First-principles data

r2SCAN run on NaYAs2O7 (space group C2), [100] axis strained uniaxially by -1% (remark: doubtful: two programs disagree under PBEsol) finished: shortest As–neighbor distance in the first coordination shell = 1.663 Å, longest As–X distance (X = first-shell neighbor) = 1.753 Å